Al2Ir3Mo (P4/mmm, tetragonal), (110) facet, 4.1 Å film; vdW-DF3-opt1 (remark: doubtful: it includes the strain energy of another functional's geometry); surface energy σ: 2.74 J m-2
ZnTa8 (I4/mmm, tetragonal), (110) facet, 13.6 Å film; HSE06 (remark: doubtful: it includes the strain energy of another functional's geometry); surface energy σ: 2.80 J m-2
Ba3Sr3Ca (P63/m), (0001) surface, 13.7 Å film; HISS (remark: doubtful: it includes the strain energy of another functional's geometry); surface energy σ: 0.34 J m-2
InNiCoSb (P2_1, monoclinic), (100) facet, 14.6 Å film; r2SCAN+rVV10; surface energy σ: 0.83 J m-2
Be2ZnTe3 (Cc), (010) surface, 18.3 Å film; mBEEF (remark: doubtful: it includes the strain energy of another functional's geometry); surface energy σ: 0.35 J m-2
Ag3Al5 (Cm), (010) surface, 7.3 Å film; r2SCAN+SOC (remark: doubtful: it includes the strain energy of another functional's geometry); surface energy σ: 1.02 J m-2
BiAu3Mg2 (P4/mmm, tetragonal), (110) facet, 9.4 Å film; MS1 (remark: doubtful: it includes the strain energy of another functional's geometry); surface energy σ: 0.68 J m-2
tetragonal sodium thioantimonate, (100) facet, 10.6 Å film; TM (remark: doubtful: it includes the strain energy of another functional's geometry); surface energy σ: 0.35 J m-2